Calculations on In2AlGaS4 (indium aluminum gallium sulfide) (P1) with SCAN0 (remark: doubtful: it includes the strain energy of another functional's geometry) yield an energy relative to the C2 order with 100% unlike pairs of -0.418 meV/atom.
With GGA-PBEsol, we obtain for LaYSi2O7 (C2/m) (C2 order with 67% unlike pairs) an energy relative to the C2 order with 100% unlike pairs of 1.204 meV/atom.